{"compound": "cubic silicon", "space_group": "Fd-3m", "system": "uniaxial strain εzz, z ⊥ (110), εxx = εyy = εxy = 0", "method": "DFT-r2SCAN", "energy relative to the unstrained structure at 18% tensile strain [meV/atom]": 292.9, "energy relative to the unstrained structure at 21% tensile strain [meV/atom]": 376.0, "energy relative to the unstrained structure at 24% tensile strain [meV/atom]": 462.4, "energy relative to the unstrained structure at 27% tensile strain [meV/atom]": 550.1, "energy relative to the unstrained structure at 30% tensile strain [meV/atom]": 637.2, "energy relative to the unstrained structure at 33% tensile strain [meV/atom]": 722.4}